We ran r²SCAN on TiPt₅Ga (space group P4/mmm) and found that its ħω_ph at 50% of cumulative ρ(77 K) is 11 meV.